[r2SCAN with spin-orbit coupling] SnCa2I6 (P-3m1): signed inversion gap at the r2SCAN level (positive if normal, negative if inverted) = 2.26 eV
[r²SCAN] Ni2La8Sb5 (P1), no spin: computed electronic band gap = 0.00 eV
[r²SCAN] Na2ClO4F (Pnma): density = 2.39 g/cm³, cohesive energy = 3.16 eV atom⁻¹
[PBE] copper(II) chromate (Cmcm): maximum atomic magnetic moment μ_max = 0.56 μ_B, saturation magnetic polarisation Js = 0.00 T, E(lowest non-FM order) − E(FM) = -27 meV per magnetic atom
[r2SCAN+rVV10] PdCu2Cl4 (C2/m): average volume per atom = 20.5 Å3/atom
[PBE] YScCu4Si4 (P4/mmm): computed electronic band gap = 0.00 eV
[r²SCAN] TiFe6Ga6 (P6/mmm): density = 7.47 g/cm³, decomposition energy ΔEd (compound minus competing phases) = 9 meV/atom, cohesive energy = 4.03 eV atom⁻¹, D(EF) = 0.39 per eV per atom
[PBE] NbS2Br2 (C2/m): ΔHf = -0.87 eV atom⁻¹